1. ZrPbTl2S4 [#15], Br_S center (1-fold site), 12.5% Br substitution: r²SCAN calculated largest energy gap near the Fermi level 1.389 eV, calculated energy gap between occupied and unoccupied states 0.000 eV